First-principles data

Calculations on delafossite CuAlO2 [R-3m] with optB88-vdW yield a calculated largest eigenvalue gap in the neighborhood of the Fermi level of 2.064 eV and a calculated energy gap between occupied and unoccupied states of 2.064 eV.
With DFT (r2SCAN), we obtain for the tetragonal TaNi<sub>2</sub>Al<sub>3</sub>(110) surface [P4/mmm, no. 123] (thickness t = 8.1 Å) an electronic DOS in a window of about ±0.2 eV centered on the Fermi energy of 0.584 states/eV per atom.
With SevenNet-l3i5 (machine-learned potential), we obtain for BeAg2SiTe2Se2 [C2, monoclinic] a formation energy of -0.28 eV/atom.
Calculations on the point defect P<sub>O</sub> (site 2 of 4) in orthorhombic Ba<sub>4</sub>Ti<sub>3</sub>O<sub>10</sub> [Fmm2, no. 42] (on 1 of 20 sublattice sites) with DD-RSH-CAM (remark: doubtful: the run may have ended in a false, metastable or unconverged electronic or spin state) yield a calculated largest eigenvalue gap in the neighborhood of the Fermi level of 1.455 eV and a calculated energy gap between occupied and unoccupied states of 0.000 eV.
Calculations on the orthorhombic Mg<sub>2</sub>Rh<sub>3</sub>In(100) surface [Cmmm, no. 65] (thickness t = 11.0 Å) with HSEsol (remark: doubtful: it includes the strain energy of another functional's geometry) yield a surface formation energy of 1.88 J/m2.
With HISS, we obtain for tetragonal In<sub>4</sub>GeS<sub>3</sub> [I4/mmm, no. 139] an electronic DOS in a window of about ±0.2 eV centered on the Fermi energy of 0.221 states/eV per atom.
Calculations on the (100) surface of InGa3Al2N6 [C2] (9.6 Å film) with DFT (r2SCAN) yield an electron affinity χ of 4.01 eV.
Calculations on the point defect Ag<sub>Zn</sub> in monoclinic Y<sub>6</sub>RhZn [C2/m, no. 12] (on 1 of 4 sublattice sites) with vdW-DF-C09 (remark: doubtful: it includes the strain energy of another functional's geometry) yield a ΔE<sub>sub</sub> of 0.05 eV.
With HISS, we obtain for La4Al3GaO12 [P-1] (remark: doubtful: the cell and its end members may not have kept one structure) a ΔH<sub>mix</sub> relative to LaGaO<sub>3</sub> (Pnma) and LaAlO<sub>3</sub> (Pnma) of 4.277 meV per atom.
With DFT-PBEsol, we obtain for CsRbSr2Sb2 [P4mm] a bulk modulus B<sub>0</sub> of 16 GPa.
With DFT (r2SCAN), we obtain for the cubic CmPd<sub>3</sub>(111) surface [Pm-3m, no. 221] (thickness t = 7.1 Å) (remark: not the ground state) an electron work function of 3.98 eV.
With hybrid DFT (HSE06), we obtain for the (0001) surface of VIr3 [P63/mmc] (6.5 Å film) a calculated E<sub>g</sub> of 0.00 eV.